* initially bare Cu(100), after adsorbing 15.8 Br per nm², reaction Br(g) → Br(surface), 1.01 nm² cell: RPBE//r2SCAN+rVV10 (remark: r2SCAN+rVV10 missed its lab check; a rebuilt layer, which a real surface needn't reach) mean energy change of the reaction on going from zero to this coverage -1.90 eV
* rearranged bare β-Si₃N₄(0001) after 3-for-1 replacement of nitrogen by chlorine (4.0 N replaced per nm²), reaction N(surface) + 3 HCl(g) → 3 Cl(surface) + NH3(g), 1.50 nm² supercell: RPBE//r2SCAN+rVV10 (remark: not checked against measurements; a rebuilt layer, which a real surface needn't reach; its edge-sharing tetrahedra may be unusually reactive) mean energy change of the reaction on going from zero to this coverage -2.50 eV, mean ΔE_rxn from 2.7 nm⁻² up to this coverage 0.64 eV
* initially clean InP(110) after adsorption of 8.2 H atoms per nm², reaction H(g) → H(surface), 1.47 nm² supercell: r2SCAN+rVV10 (remark: this method missed its lab check on metals) mean energy change of the reaction on going from zero to this coverage -2.57 eV
* Si0.5Ge0.5(100), with OH on each dimer's Si and H on its Ge, on alternate sides of the row, after replacing 1.6 OH per nm² by F, reaction OH(surface) + HF(g) → F(surface) + H2O(g), 1.23 nm² supercell: RPBE//r2SCAN+rVV10 (remark: r2SCAN+rVV10 missed its lab check on metals; one random arrangement of the alloy) mean energy change of the reaction on going from zero to this coverage -0.44 eV, mean ΔE_rxn from 0.8 nm⁻² up to this coverage -0.44 eV
* 4H-SiC(0001), with one H on each top Si atom, after adsorbing 6.1 H per nm², reaction H(g) → H(surface), 0.98 nm² supercell: rev-vdW-DF2//r2SCAN+rVV10 (remark: r2SCAN+rVV10 missed its lab check on metals; a rebuilt layer, which a real surface needn't reach; on the hexagonally stacked one of this polytype's two terraces) mean energy change of the reaction on going from zero to this coverage -2.21 eV
* initially clean RuAl(110) after adsorption of 12.0 H atoms per nm², reaction 1/2 H2(g) → H(surface), 1.00 nm² supercell: rev-vdW-DF2//r2SCAN+rVV10 (remark: r2SCAN+rVV10 missed its lab check; r2SCAN+rVV10's magnetism here may be an artefact) mean energy change of the reaction on going from zero to this coverage -0.59 eV, mean ΔE_rxn from 8.0 nm⁻² up to this coverage -0.35 eV
* hydroxylated (0001) surface of α-Al₂O₃ (15.3 bridging OH per nm²) after OH-to-Cl exchange of 5.1 per nm², reaction OH(surface) + 1/2 Cl2(g) → Cl(surface) + 1/2 O2(g) + 1/2 H2(g), 1.37 nm² supercell: r2SCAN+rVV10 (remark: not checked against measurements; a rebuilt layer, which a real surface needn't reach) mean energy change of the reaction on going from zero to this coverage 1.90 eV
* initially bare CoSi2(111), ending in a Si-Co-Si trilayer, after adsorbing 24.6 F per nm², reaction F(g) → F(surface), 1.10 nm² supercell: RPBE//r2SCAN+rVV10 (remark: not checked against measurements; a rebuilt layer, which a real surface needn't reach) mean energy change of the reaction on going from zero to this coverage -4.47 eV